| Formula | Space group | Method | Remark | Result |
|---|---|---|---|---|
| Fe2Ni3Ag | P4/mmm | r²SCAN | doubtful: it relaxed to a cell whose proportions differ from the given one's by over 8% | total magnetic moment per atom 1.37 μB per atom |
| Sr2Ca4TeSe5 | C2 | PBEsol | - | cell volume per atom 27.7 Å³ per atom |